DFT (PBE) predicts that a Ge substitutional on Si (Ge_{Si}) (next to 4 Co) in Co3NiSi8 (Pmmm) (sublattice concentration 1/16) has a density of states within about 0.4 eV of the Fermi energy of 0.279 states/eV per atom.
PBE+U predicts that a Sn substitutional on Bi (Sn_{Bi}) in Li2NbBiO6 (R3) (sublattice concentration 1/4) has a maximum local spin moment of 0.099 μB.
DFT (PBE) gives Re3MoS3Se2Te3 (Cm) (remark: doubtful: it includes the strain energy of another functional's geometry) a ΔHf of -0.18 eV atom⁻¹.
SevenNet-0 (machine-learned potential) gives the (100) surface of NbW (Cmmm) (6.4 Å film) a surface energy per unit area of 3.42 J/m2.